Simulation summary

According to DFT-r2SCAN, Sr2TlInCl2Br4 (space group Pm, monoclinic) has a harmonic average of the effective mass of holes over crystal directions of 2.318 m0, a highest Gamma-point phonon wavenumber of the calculated cell of 185.2 1/cm and a ΔH_mix relative to SrInClBr2 (P21/m) and SrTlClBr2 (P21/m) of -0.280 meV atom⁻¹.
According to LMBJ, BeCdSn2P4 (space group I-4) has a harmonic average of the effective mass of holes over crystal directions of 0.267 m0.
At the DFT-r2SCAN level, Sr2Mg2SiGe (space group Pmc21, orthorhombic) (remark: doubtful: the gap is so narrow that the bands may be inverted) shows a harmonic average of the effective mass of holes over crystal directions of 0.251 m0.
At the DFT-r2SCAN level, CaSnAs2 (space group I-42d, tetragonal) shows a harmonic average of the effective mass of holes over crystal directions of 0.368 m0.